At the r2SCAN on r2SCAN+rVV10 geometries level, a C atom (bonded to O and Co; one of 5 alike) of intact adsorbed dicobalt hexacarbonyl tert-butylacetylene on clean monoclinic HfO2(-111) surface (adsorbate coverage of 0.76 per nm²) (remark: at best metastable, as a reacted form is lower) shows a ground-state Bader charge of C of 1.01 e and a range of initial-state C 1s core-level shifts among like atoms (max − min) of 0.50 eV. According to r2SCAN on r2SCAN+rVV10 geometries, a C atom (bonded to H, 2 C and Sc; C-C 1.42 Å, C-Sc 2.46 Å; one of 8 alike) of intact adsorbed Sc(MeCp)3 on α-cristobalite SiO2(101) with 4.9 single silanols per nm² (coverage 0.61 per nm²) (remark: partly dissociated, with a bond stretched by over 18%) has a ground-state Bader charge of C of -0.18 e, a Bader charge on core-ionised C, counting the hole's positive charge of -1.29 e, a core-hole-induced increase in the adsorbate's Bader electron count (overestimates CT) of 0.07 and a range of initial-state C 1s core-level shifts among like atoms (max − min) of 0.12 eV. According to r2SCAN on r2SCAN+rVV10 geometries, a C atom (in C2H6Al; bonded to 3 H and Al; C-Al 1.95 Å) of the adsorbed product of the step AlMe3 → AlMe2* + Me* on bare (110) face of InP (adsorbate coverage of 0.68 per nm²) (remark: the product may have lower forms) has a ground-state Bader charge of C of -0.67 e, a Bader charge on core-ionised C, counting the hole's positive charge of -1.35 e and a core-hole-induced increase in the adsorbate's Bader electron count (overestimates CT) of 0.20. At the r2SCAN on r2SCAN+rVV10 geometries level, a C atom (in C4F5; bonded to 2 F and C) of reacted hexafluorobutadiene (split into C4F5 (on Mg and O) and F (on Mg)) on bare (100) face of MgO (adsorbate coverage of 0.71 per nm²) (remark: other products may be lower; less sure, as electrons probably drifted into a level that the hole pulls down) shows a Bader charge on core-ionised C, counting the hole's positive charge of 0.27 e and a core-hole-induced increase in the adsorbate's Bader electron count (overestimates CT) of 0.20. At the r2SCAN on r2SCAN+rVV10 geometries level, a C atom (bonded to 3 H and O; one of 4 alike) of intact adsorbed Si(OMe)4 on clean Cu(111) (adsorbate coverage of 1.14 per nm²) shows a ground-state Bader charge of C of 0.46 e and a range of initial-state C 1s core-level shifts among like atoms (max − min) of 0.26 eV. At the r2SCAN on r2SCAN+rVV10 geometries level, a C atom (bonded to N and 3 C) of intact adsorbed tBuNH2 on clean Rh(111) (adsorbate coverage of 1.01 per nm²) shows a ground-state Bader charge of C of 0.35 e. According to DFT (r2SCAN), a defect pair of a C vacancy and S on the C site in 4H-SiC (4H polytype, charge +2, on the C site with 4 Si at 1.89 Å and the C site with 4 Si at 1.88 to 1.90 Å, atom: C with 4 Si at 1.88 to 1.94 Å, 3.0 Å from the defect) has a ground-state Bader charge of C of -2.65 e and a shift in the QTAIM atomic charge of C from its value in the defect-free crystal of 0.08 e. According to r2SCAN on r2SCAN+rVV10 geometries, a C atom (bonded to 3 H and N; one of 8 alike) of intact adsorbed Hf(NMe2)4 on bare Ge(100) slab with p(2×2) dimer buckling (adsorbate coverage of 0.78 per nm²) has a ground-state Bader charge of C of 0.37 e, a Bader charge on core-ionised C, counting the hole's positive charge of -0.77 e, a core-hole-induced increase in the adsorbate's Bader electron count (overestimates CT) of 0.27 and a range of initial-state C 1s core-level shifts among like atoms (max − min) of 0.25 eV.